We ran PBEsol on ScHf3C2S2 [P3m1, No. 156] and found that its electron-phonon resistivity at 300 K is 27.3 μΩ·cm. When PdNi3Si4 [Amm2] is calculated with PBEsol, the electron-phonon resistivity at 300 K is 12.0 μΩ·cm. When the Mg-Ir-Ag-Al compound MgIrAgAl [F-43m, No. 216] is calculated with r2SCAN, the electron-phonon resistivity at 300 K is 5.8 μΩ·cm. We ran r2SCAN on zirconium silver aluminum silicide (Zr3AgAl3Si2) [P-62m, No. 189] (remark: doubtful) and found that its electron-phonon resistivity at 300 K is 244.7 μΩ·cm. We ran PBEsol on the Sr-Ca compound Sr2Ca [R-3m, No. 166] and found that its electron-phonon resistivity at 300 K is 30.5 μΩ·cm. When Ti5C2N3 [P-6m2, No. 187] is calculated with PBEsol (remark: doubtful), the electron-phonon resistivity at 300 K is 109.0 μΩ·cm. We ran PBEsol on the Hf-Ta-Ag compound HfTaAg [P4/nmm, No. 129] and found that its electron-phonon resistivity at 300 K is 25.2 μΩ·cm. When the Sc-Rh-Pt-Pd compound ScRhPtPd [Pmmm, No. 47] is calculated with r2SCAN, the electron-phonon resistivity at 300 K is 17.1 μΩ·cm. We ran PBEsol on TaNbTiN3 [Amm2] and found that its electron-phonon resistivity at 300 K is 28.3 μΩ·cm. We ran r2SCAN on magnesium scandium selenide (MgScSe2) [R-3m, No. 166] and found that its electron-phonon resistivity at 300 K is 48.1 μΩ·cm. When TaNbAl4 [F-43m] (on the lattice of ZrNbAl4) is calculated with PBEsol, the electron-phonon resistivity at 300 K is 42.8 μΩ·cm. When yttrium zinc gallium germanide (Y3ZnGa3Ge2) [P-62m, No. 189] is calculated with PBEsol, the electron-phonon resistivity at 300 K is 51.7 μΩ·cm. When the Ca-Pd-Zn compound CaPd2Zn2 [I4/mmm, No. 139] is calculated with PBEsol, the electron-phonon resistivity at 300 K is 10.0 μΩ·cm. When zirconium niobium nitride (ZrNbN2) [P-6, No. 174] is calculated with r2SCAN, the electron-phonon resistivity at 300 K is 95.3 μΩ·cm. We ran PBEsol on V2Nb2CN3 [Amm2, No. 38] and found that its electron-phonon resistivity at 300 K is 24.4 μΩ·cm. We ran PBEsol on ordered AgAl0.5In0.5 [R3m, No. 160] and found that its electron-phonon resistivity at 300 K is 7.7 μΩ·cm. When ordered Hf1.5Zr0.5Al [P-3m1, No. 164] (at the lattice parameters of Hf3NbAl2) is calculated with PBEsol, the electron-phonon resistivity at 300 K is 44.4 μΩ·cm. We ran PBEsol on BaSr2CaPd [P4/mmm] and found that its electron-phonon resistivity at 300 K is 32.8 μΩ·cm. When BaAsSi [P-6m2, No. 187] is calculated with PBEsol, the electron-phonon resistivity at 300 K is 75.2 μΩ·cm. When CuAl7 [Pmmm] is calculated with PBEsol, the electron-phonon resistivity at 300 K is 4.5 μΩ·cm. We ran PBEsol on YRhP [P-62m] and found that its electron-phonon resistivity at 300 K is 135.9 μΩ·cm. We ran PBEsol on the Sc-Rh-Pt compound ScRhPt2 [P4/mmm, No. 123] (at the lattice parameters of ScRhAu2) and found that its electron-phonon resistivity at 300 K is 16.3 μΩ·cm. We ran r2SCAN on ScAgAlSn [Pmmm] (on the lattice of ScAgGaSn) and found that its electron-phonon resistivity at 300 K is 11.8 μΩ·cm. When the Au-Ag-Sn compound Au2AgSn [P4/mmm, No. 123] is calculated with PBEsol, the electron-phonon resistivity at 300 K is 11.3 μΩ·cm.